DFT results

L10 PtPd [P4/mmm], neutral Pd vacancy, under -0.75% of biaxial strain in the (001) plane, 32-atom cell, Pt-rich / PET-OMAD-S (machine-learned potential) / ΔEf: 1.3 eV
triclinic Mg2GaAl3O8 [P1], neutral Ga_Al defect (site 2 of 3), 28-atom cell, from the pure elements / DFT (PBEsol) (remark: doubtful: it relaxed to a cell whose proportions differ from the given one's by over 8%) / ΔEf: 3.2 eV
SrN2 [I4/mmm], neutral H interstitial, 24-atom cell, N-rich / r2SCAN+D3(BJ) (remark: doubtful: it includes the strain energy of another functional's geometry) / ΔEf: 0.7 eV
scheelite-type zirconium orthosilicate, neutral Si_Zr defect, 24-atom cell, from the pure elements / DFT-LDA (remark: doubtful: it includes the strain energy of another functional's geometry) / ΔEf: 6.3 eV
rhombohedral calcium carbodiimide [R-3m], neutral Cu_i defect, 52-atom cell, from the pure elements / r2SCAN+rVV10 (remark: doubtful: it includes the strain energy of another functional's geometry) / ΔEf: 3.8 eV
Hf5CN4 [Immm], neutral N vacancy (site 2 of 2), 30-atom cell, from the pure elements / LAK (remark: doubtful: it includes the strain energy of another functional's geometry) / ΔEf: 3.6 eV
rhombohedral HfTiC2 [R-3m], neutral H_i defect, 28-atom cell, from the pure elements / DFT (PBE) / ΔEf: 0.6 eV
Pt4GeSi3 [Pm], neutral H interstitial, 32-atom cell, from the pure elements / DFT (PBEsol) / ΔEf: 1.3 eV
rhombohedral CsRbH2 [R-3m], neutral v_Cs defect, 28-atom cell, from the pure elements / WC (remark: doubtful: it includes the strain energy of another functional's geometry) / ΔEf: 2.6 eV
tetragonal Ag2GaAlSe4 [I-4], neutral v_Ag defect (site 2 of 2), 32-atom cell, from the pure elements / DFT (PBE) (remark: doubtful: it includes the strain energy of another functional's geometry) / ΔEf: 0.5 eV
rhombohedral Ga5Al2PAs6 [R3m], neutral v_As defect (site 1 of 6), 42-atom cell, from the pure elements / PET-OMat-S (machine-learned potential) / ΔEf: 2.9 eV
monoclinic Sc7InN8 [C2/m], neutral v_N defect (site 3 of 3), 32-atom cell, from the pure elements / vdW-DF-cx (remark: doubtful: it includes the strain energy of another functional's geometry) / ΔEf: 3.5 eV
PbTi3O8 [Cmmm], neutral O vacancy (next to 1 Pb and 2 Ti), 24-atom cell, from the pure elements / r2SCAN meta-GGA / ΔEf: 1.7 eV
rhombohedral TaNbC2 [R-3m], neutral v_Ta defect, 28-atom cell, from the pure elements / SevenNet-0 (machine-learned potential) / ΔEf: 3.5 eV
trigonal In2PSb [P3m1], neutral Sb_P defect, 36-atom cell, from the pure elements / PET-OMat-S (machine-learned potential) / ΔEf: 0.0 eV
tetragonal CaPd2As2 [I4/mmm], neutral As_Pd defect, 25-atom cell, from the pure elements / PET-MAD-S 1.6 (machine-learned potential) / ΔEf: 2.3 eV
trigonal TiNbAlC [P-3m1], neutral H_i defect, 32-atom cell, from the pure elements / DFT-LDA / ΔEf: -0.3 eV
Ga2Al3As4Sb [Cm], neutral As vacancy (site 2 of 4), 30-atom cell, from the pure elements / PET-OMat-S (machine-learned potential) / ΔEf: 3.8 eV
hexagonal WMo3Se8 [P-6m2], neutral v_Se defect (site 1 of 4), 36-atom cell, from the pure elements / DFT (PBE) (remark: doubtful: it includes the strain energy of another functional's geometry) / ΔEf: 2.6 eV
pyrite-type osmium diselenide, neutral v_Se defect, 24-atom cell, Os-rich / PET-OMAD-S (machine-learned potential) / ΔEf: 3.9 eV
rhombohedral silver bismuth disulfide [R-3m], neutral v_Bi defect, 28-atom cell, from the pure elements / DFT-LDA / ΔEf: 1.5 eV
alpha-niobium subcarbide [Pnma], neutral B_i defect, 24-atom cell, C-rich / DFT (PBE) (remark: doubtful: it includes the strain energy of another functional's geometry) / ΔEf: -0.1 eV
trigonal Pb3GeSi3C5 [P3m1], neutral Ge_Pb defect (site 2 of 3), 36-atom cell, from the pure elements / DFT-LDA (remark: doubtful: it includes the strain energy of another functional's geometry) / ΔEf: -1.4 eV
GeBi2Te4, neutral Bi_Te defect (6-fold site) in a sheet, under +1% of biaxial strain in its plane, 28-atom cell, from the pure elements / r2SCAN meta-GGA (remark: doubtful: it includes the strain energy of another functional's geometry) / ΔEf: 1.4 eV